First-principles data

crystal, symmetry, method, density of states at the Fermi energy [per eV per atom]
B₂Rh₅Sc₂V, P4/mbm, r2SCAN meta-GGA, 0.23
IrRhV, Cmcm, r2SCAN meta-GGA, 0.72
Au₄Mg₅Zn, P4/mmm, r2SCAN meta-GGA, 0.26
AuCRhSr₂, P4/mmm, r2SCAN meta-GGA, 0.31
AuLa₃Sn₃, C2/m, r2SCAN meta-GGA, 0.46
BaCoN₃, Cmcm, r2SCAN meta-GGA, 0.19
CHfInTi₂, P4/mmm, r2SCAN meta-GGA, 0.52
CoRh4Pt5, Pmmm, r2SCAN meta-GGA, 1.38
In₃MoZr₄, P4/mmm, r2SCAN meta-GGA, 0.72
Fe₂PtTi, P4/mmm, r2SCAN meta-GGA, 0.66
Ir₅La₂P₃, Ibam, r2SCAN meta-GGA, 0.58
Co₈Mg₃Zr, R3m, r2SCAN meta-GGA, 0.87